Computed values

At the HSE06 on r2SCAN geometries level, a Zn atom (bonded to 4 O; 3.72 Å from the defect) at interstitial H (charge +1; as a hydroxyl; nearest metals Ga at 2.4 Å, Zn at 2.6 Å, In at 2.6 Å, Ga at 3.1 Å and Ga at 3.5 Å) in amorphous indium gallium zinc oxide with an atomic ratio of In:Ga:Zn = 1:1:4 (remark: such values missed their lab check; a learned potential made the glass; the sign means little, as η is near 1) shows a quadrupole coupling C_Q of ⁶⁷Zn of -23.0 MHz.
According to DD-RSH-CAM, an iron-on-zinc substitution (Fe_Zn) in cubic ZnSe has a distance from the Fe atom to its nearest neighbour, Se (charge 0) of 2.50 Å and a displacement of the Fe atom from the lattice site (charge 0) of 0.02 Å.
According to RPBE//rev-vdW-DF2, cyclo[C(CC)CHCHC(CO)CHCH] adsorbed on Ru(10-11) (remark: the same calculation in rev-vdW-DF2 missed its lab check) has a formation energy (against CH4(g), H2O(g) and H2(g)) of 11.50 eV.
At the DFT (r2SCAN) level, an O atom (bonded to 2 In and 2 Ga; 2.43 Å from the defect) at an O vacancy (charge 0; the missing O was bonded to 1 In and 2 Ga; nearest metals Ga at 1.2 Å, In at 1.9 Å, Ga at 2.1 Å, Ga at 3.3 Å and Zn at 3.4 Å) in amorphous indium gallium zinc oxide with an atomic ratio of In:Ga:Zn = 2:1:2 (remark: such values missed their lab check; a learned potential made the glass; it may ionize in a larger cell) shows a quadrupole coupling C_Q of ¹⁷O of -3.40 MHz and a field-gradient asymmetry η of 0.18.
At the DFT (r2SCAN) level, a Zn atom (bonded to 4 O; 2.57 Å from the defect) at an O vacancy holding one H (charge +1; as H on metal; the missing O was bonded to 2 Ga and 2 Zn; nearest metals Zn at 1.7 Å, Ga at 1.7 Å, Ga at 2.3 Å, Zn at 2.6 Å and Zn at 3.6 Å) in amorphous InGaZnO4 (remark: not checked against measurements; a learned potential made the glass; without the cell's charged background, about 0.2 eV higher per unit of positive charge; with the core hole its sign may differ) shows an initial-state Zn 1s binding-energy shift (relative to its element's mean in the defect-free film) of 0.06 eV and an initial-state Zn 1s binding-energy shift (relative to the same atom without the defect) of -0.07 eV.
According to r2SCAN+rVV10, a slab model of the monoclinic HfO2 (100) surface (P21/c, free-standing, 6 cation layers) (surface loading of 2 HF for every 27 Å² of each face) (remark: not checked against measurements) has a mean bond length in cation layer 1 (counted from the surface, mean of both faces) of 2.105 Å, a mean bond length in cation layer 2 (counted from the surface, mean of both faces) of 2.127 Å and a mean bond length in cation layer 3 (counted from the surface, mean of both faces) of 2.126 Å.
At the LAK on r2SCAN geometries level, an O atom (bonded to 2 In and 2 Zn; 2.94 Å from the defect) at an O vacancy (charge 0; the missing O was bonded to 2 Ga and 1 Zn; nearest metals Ga at 1.5 Å, Ga at 1.6 Å, Zn at 2.1 Å, Zn at 3.4 Å and Ga at 3.5 Å) in amorphous indium gallium zinc oxide with an atomic ratio of In:Ga:Zn = 1:2:1 (remark: such values missed their lab check; a learned potential made the glass) shows a quadrupole coupling C_Q of ¹⁷O of 2.04 MHz.
At the r2SCAN+rVV10 level, ZnCl2 adsorbed on bare Cu(111) (coverage 1.14 per nm², intact) (remark: at best metastable, as a reacted form is lower in r2SCAN+rVV10) shows a shortest bond from adsorbate Zn to surface Cu of 2.43 Å, a shortest bond from adsorbate Cl to surface Cu of 2.41 Å and a largest change in Zn-Cl bond length on adsorption of 0.249 Å.
At the rev-vdW-DF2//r2SCAN+rVV10 level, the reaction O-AlMe2* + O3 → O-AlMe(CH2-OOOH)* (oxidant's insertion; following O-H* + AlMe3 → O-AlMe2* + CH4; the grafted Al is bonded to one O and one OH of the surface) on hydroxylated α-Al2O3(0001), with 15.3 bridging OH per nm² (1.37 nm² cell) (remark: not checked against measurements; a higher saddle may lie on the way; one determinant describes ozone poorly; other bonds change too) shows a reverse barrier of 2.51 eV.
According to r2SCAN ΔSCF on r2SCAN+rVV10 geometries, a surface Si atom (bonded to 4 Si; 2.4 Å below the surface's top heavy atom; one of 9 alike) of Si(111), with one OH on each top Si atom (remark: an idealized termination) has a core-level Si 2p3/2 binding energy (from the vacuum level, calibrated to one measured line) of 103.34 eV, a core-level Si 2p3/2 binding-energy shift (relative to the substrate's own line) of -0.28 eV, an initial-state part of the Si 2p3/2 shift (relative to the substrate's own line) of -0.41 eV and a final-state (screening) part of the Si 2p3/2 shift (relative to the substrate's own line) of 0.13 eV.
According to DFT (PBEsol), HfO2:Er (Pca2₁, 6.25% cation-site substitution, 1.56% of O sites vacant for charge balance) (biaxially strained (-2%) (111) film, one Hf30Er2O63 special quasi-random supercell, monodomain state, direction 1 the long axis and direction 3 the polar axis, with P measured from fluorite) (remark: not checked against measurements) has a piezoelectric constant e33 of -1.53 C/m², a piezoelectric constant e31 of -0.92 C/m², a piezoelectric constant e32 of -1.39 C/m², a piezoelectric constant e15 of -0.09 C/m² and a piezoelectric constant e24 of 0.73 C/m².
According to PBE0-D3(BJ)//ωB97X-D3(BJ), the gas-phase dissociative electron attachment e⁻ + AlMeCl → AlMe + Cl⁻ (remark: not checked against measurements) has a thermochemical threshold energy at 0 K of 0.21 eV.